Simulation summary

Calculations on Mo3Si-on-Mo3Si(110) thermal ALD (Si-terminated starting surface, Mo(C6H6)2 pulse then Si2H6 pulse) (doses: 10 Pa for 2 s then 100 Pa for 10 s, with 5 s purges) with a mean-field microkinetic model on optB88-vdW//rev-vdW-DF2 (worse than guessing on published processes) (remark: this model missed its lab check; the model has no sink for the precursor's carbon, so any that stays limits growth; no growth of Mo3Si, with solid SiC favoured; that may be false, as this functional puts deposition too far uphill; the lack of growth may be false, as a ligand can't leave in the model) yield a net Mo atom uptake per ALD cycle at 100 °C of 0.00 atoms/nm², a net Si atom uptake per ALD cycle at 100 °C of 0.00 atoms/nm², a net Mo atom uptake per ALD cycle at 200 °C of 0.00 atoms/nm² and a net Si atom uptake per ALD cycle at 200 °C of 0.00 atoms/nm².

With ωB97M-V//ωB97X-D3(BJ), we obtain for the gas-phase dissociation Fe(iPr-amd)⁻ → Fe + iPr-amd⁻ (iPr-amd: N,N'-diisopropylacetamidinato) (remark: not checked against measurements) a dissociation energy at 0 K of 1.32 eV.

Calculations on a single H atom inserted into amorphous Ta36Si14N50 (mean of the supercells, without zero-point correction) with PBEsol on rescaled r²SCAN geometries (remark: not checked against measurements; a cell of the glass isn't fully settled; for H in metallic glasses such barriers are mostly above the measured ones; a learned potential made the glass) yield an E_a for permeation from H2(g) per atom of 0.95 eV and a diffusion barrier of 1.49 eV.

Calculations on interstitial H in wurtzite AlN (space group P63mc) (charge -1, C3v symmetry, local vibrational mode: the highest of 2, 2-fold degenerate) with r2SCAN meta-GGA yield a harm. freq. of 1710 1/cm and a harmonic frequency with the defect's H replaced by D of 1229 1/cm.

Calculations on the reaction SiMe2(NMe2)2 → SiMe2(NMe2)* + NMe2* (SiMe2(NMe2)2 = bis(dimethylamino)dimethylsilane) on a-Al2O3 (7.2 OH/nm²) (simulation cell cross-section 1.11 nm²) with r²SCAN+rVV10 (remark: this method missed its lab check on barriers; one patch of a glass that a learned potential made; other bonds change too; the saddle covers only part of the step; the slab has a lower form) yield a reaction barrier from the adsorbed state of 1.68 eV and a ΔE_TS (vs. separated reactants) of 0.27 eV.

With optB88-vdW//rev-vdW-DF2, we obtain for the H-transfer step from adsorbed HCOOH to the Ru(10-15) surface, HCOOH* → HCOO* + H* (remark: not checked against measurements) an energy change of the surface reaction, each species adsorbed on its own of -1.31 eV.

With LAK on r²SCAN geometries, we obtain for an O atom (bonded to 4 Zn; 2.58 Å from the defect) at an O vacancy holding two H (charge 0; as two H on metals; the missing O was bonded to 2 In and 1 Zn; nearest metals In at 2.1 Å, In at 2.5 Å, Zn at 2.5 Å, Zn at 2.6 Å and Zn at 3.7 Å) in amorphous InGaZnO4 of low density (4.75 g/cm³) (remark: such values missed their lab check; a learned potential made the glass) a ¹⁷O QCC (C_Q) of 1.87 MHz.

Calculations on TaCl5/c-TaN(100), clean surface, distorted (molecular adsorbate, areal density 0.65 nm⁻²) with vdW-DF2 (remark: the same calculation in r2SCAN+rVV10 missed its lab check; the clean slab has a lower form in this method; the thin slab distorts; the surface is metastable, as it has a lower form) yield an adsorbate binding energy E_b (more negative = stronger binding) of -4.00 eV.

With rev-vdW-DF2, we obtain for Mo2C (space group No. 60) (remark: not checked against measurements) a ΔG_f(200 °C), harmonic approximation of -0.191 eV/atom, a ΔG_f(300 °C), harmonic approximation of -0.192 eV/atom and a ΔG_f(400 °C), harmonic approximation of -0.194 eV/atom.

With transition-state theory on r²SCAN+rVV10, we obtain for the etch step (*Si)Ge(OH)3 + HF(g) → *SiH + GeF(OH)3(g) (HF breaking the last Ge-Si back bond) on Si(111), with one H on each top Si atom (1.15 nm² cell) (remark: this method missed its lab check on barriers) a log10(r/s⁻¹) for barrier crossing per vacant site from the gas at 1 Torr and 25 °C of -19.8, a log10(r/s⁻¹) for barrier crossing per vacant site from the gas at 1 Torr and 250 °C of -10.5, a log10(r/s⁻¹) for barrier crossing per vacant site from the gas at 1 Torr and 600 °C of -5.5, a log10 of the elementary-step rate constant in s⁻¹ from the adsorbed state at T = 25 °C of -19.2, a log10 of the elementary-step rate constant in s⁻¹ from the adsorbed state at T = 250 °C of -5.8 and a log10 of the elementary-step rate constant in s⁻¹ from the adsorbed state at T = 600 °C of 1.3.

Calculations on solid Zn2(C6H12NS2)4 (C6H12NS2 has SMILES CCN(C(=S)[S-])C(C)C) (molecular crystal, SG P21/c, 2 f.u./primitive cell) with PBE0-D4//rev-vdW-DF2 (remark: the same calculation in rev-vdW-DF2 missed its lab check on differences between like compounds; melting and decomposition are ignored; this method overstates metal-organics' vapor pressures, on average over tenfold) yield a log10(p_vap/Pa) at 25 °C of -7.1, a log10(p_vap/Pa) at 175 °C of 1.5, a log10(p_vap/Pa) at 225 °C of 3.2, a log10(p_vap/Pa) at 275 °C of 4.6 and a sublimation point at 1 Torr of 465 K.

Calculations on HF-adsorbed fluorinated rutile TiO2(110) (rearranged, terminal + bridging F, 1.7 HF/nm²) (1.15 nm^2 surface supercell) with r²SCAN+rVV10 (remark: a rebuilt layer, which a real surface needn't reach; from a provisional projection; sensitive to the slab's thickness) yield an initial-state average ICOHP of the back bonds to Ti left unbroken, for surface O that gains 1 added H neighbours of -4.62 eV and a post-modification mean ICOHP of surviving back bonds to Ti at surface O bonded to 1 added H of -2.54 eV.

Calculations on the reaction Zr* + F* + Sn(acac)2(g) → Zr(acac)* + SnF(acac)(g) at a top Zr atom (originally bonded to 6 F) on amorphous ZrF4 (a-ZrF4) (1.39 nm^2 surface supercell) with rev-vdW-DF2//r²SCAN+rVV10 (remark: not checked against measurements; one site of one small amorphous model) yield an energy change on ligand uptake of -0.77 eV.

Calculations on an O atom (neighbours In at 2.08 Å (which has 6 O), In at 2.15 Å (4 O), In at 2.15 Å (5 O), In at 2.57 Å (5 O); 3.49 Å from the defect) at an O vacancy (charge 0; the missing O was bonded to 4 In; nearest metals In at 1.9 Å, In at 2.2 Å, In at 2.6 Å, In at 2.7 Å and Zn at 3.2 Å) in amorphous oxide with a metal composition of In:Ga:Zn = 2:1:1 with LAK on r²SCAN geometries (remark: such values missed their lab check; a learned potential made the glass) yield a ¹⁷O QCC (C_Q) of -2.60 MHz and an asymmetry parameter of the nuclear quadrupole interaction of 0.29.

Calculations on the gas-phase ion-pair formation e⁻ + CoCp(PH3) → CoCp⁻ + PH3⁺ + e⁻ with ωB97M-V//ωB97X-D3(BJ) (remark: not checked against measurements; a structure keeps a stray imaginary mode) yield a reaction threshold energy from thermochemistry at 0 K of 10.61 eV.

Calculations on the surface reaction Ni(CH2CHCH2)(CH2CCH2)(a) → Ni(CH2CHCH2)(a) + CH2CCH2(a) over Ni-terminated Ni2Si(100) (δ phase, axes b < a < c) with RPBE//rev-vdW-DF2 (remark: this method puts whole depositions too far uphill) yield an energy change of the surface reaction, each species adsorbed on its own of -0.01 eV.

Calculations on CHC-covered Si-terminated ZrSi2(021) (c < a < b setting) (cell cross-section 0.92 nm^2) with RPBE//rev-vdW-DF2 (remark: not checked against measurements; the surface itself rearranges; lies above a mixture of thinner and denser layers in rev-vdW-DF2) yield an average formation energy per adsorbed species at 7.6 per square nanometre, relative to CH4 and H2 in the gas phase of 3.75 eV, an average formation energy per adsorbed species at 8.7 per square nanometre, relative to CH4 and H2 in the gas phase of 3.86 eV and an average formation energy per adsorbed species at 10.9 per square nanometre, relative to CH4 and H2 in the gas phase of 4.05 eV.

Calculations on Si–F hydrolysis of Si(OH)2F-F (aqueous, HF-assisted) (extra explicit waters: 3, etchant: 1 M, mechanism: associative) with B3LYP-D4/C-PCM (remark: this method missed its lab check) yield a rise in G at 25 °C evaluated between the same two points as the ωB97M-V barrier of 50.8 kJ mol⁻¹.

With transition-state theory on rev-vdW-DF2//r²SCAN+rVV10, we obtain for MoCl5 adsorbed on a full inhibitor layer of trimethoxy(phenyl)silane (bound by SiPh(OMe)3 + H* → SiC8H11O2* + CH4O; 2.1 per nm²) on amorphous SiO2 with 4.1 OH per nm² (1.45 nm² cell) (remark: not checked against measurements; one patch of a glass that a learned potential made; the slab has a lower form; with estimated vibrations) a lg(k_des/s⁻¹), molecular desorption, T = 250 °C of 12.4.

With r²SCAN on HSE06 geometries, we obtain for a N–H defect pair (N(O)–H(i)) in baddeleyite (ZrO2) (charge -1, spin 1/2, on the O site with 3 Zr at a mean 2.09 Å, about C1 symmetry, nucleus: Zr with 7 O at 2.03 to 2.28 Å, 3.35 Å from the atom with the most spin) (remark: not checked against measurements; this charge is never the stable one) a C_Q(⁹¹Zr) of -22.5 MHz.

Calculations on one He atom in amorphous HfO2 (at one cell's lowest site, centred 2.35 Å from the nearest atom of the undisturbed glass, closest contact He to O 2.40 Å) with r²SCAN on r²SCAN+rVV10 geometries (remark: not checked against measurements; a learned potential made the glass) yield a binding energy of the dissolved species in the host (free gas as zero, negative if bound) of 0.26 eV.

Calculations on slip by 1/3[-12-10] on the (10-10) plane in BN (space group No. 186) (d = 1.47 Å between the atomic planes on either side of the cut) with HSE06 on r²SCAN geometries (remark: not checked against measurements) yield an unstable SFE with out-of-plane relaxation only of 6114 mJ/m².

Calculations on rock-salt ScSb (space group No. 225) (structure optimized with r2SCAN) with r2SCAN meta-GGA (remark: without dispersion, so weakly bound layers or chains may lie too far apart) yield a G/A (ballistic) across (001) of 0.147 ×10¹⁵ S/m², a G/A (ballistic) across (110) of 0.150 ×10¹⁵ S/m² and a G/A (ballistic) across (111) of 0.153 ×10¹⁵ S/m².

Calculations on SiF3I adsorbed on Si-terminated IrSi(011) (axes b < a < c) with optB88-vdW//rev-vdW-DF2 (remark: the same calculation in rev-vdW-DF2 missed its lab check on binding energies) yield an adsorption Gibbs free energy ΔG_ads(T, p) at T = 200 °C and p = 10 Pa, harmonic approximation of 0.71 eV, an adsorption Gibbs free energy ΔG_ads(T, p) at T = 300 °C and p = 10 Pa, harmonic approximation of 0.95 eV and an adsorption Gibbs free energy ΔG_ads(T, p) at T = 400 °C and p = 10 Pa, harmonic approximation of 1.19 eV.